DFT results

clean Si(100)-p(2×2) with buckled dimers, C atom (in C5H7O; bonded to 2 C, and to Si of the surface) of reacted acetylacetone (enol) (split into C5H7O (on Si) and OH (on Si)), surface concentration Γ = 0.85 nm⁻²; r²SCAN+rVV10 (remark: other products may be lower); smallest bonded C–C distance: 1.38 Å; maximum bond distance r_max(C–C): 1.50 Å; bond length between adsorbate C and surface Si: 1.88 Å; vertical offset Δz from the highest non-H atom of the pre-adsorption surface: 1.4 Å
α-cristobalite SiO2(101) slab with single (Q3) silanols at a coverage of 4.9 nm⁻², C atom (in a molecule with no bond to the surface; bonded to 3 C and Hf; one of 2 alike) of intact adsorbed Hf(MeCp)2Me(OMe), surface concentration Γ = 0.61 nm⁻²; r²SCAN+rVV10; smallest bonded C–C distance: 1.41 Å; maximum bond distance r_max(C–C): 1.49 Å; r(C-Hf): 2.59 Å; vertical offset Δz from the highest non-H atom of the pre-adsorption surface: 3.8 Å